Computed values

## Al₂BiLaO₆ [R3, no. 146]
r2SCAN results
lowest zone-center optical phonon frequency (negative if imaginary): 80.47 1/cm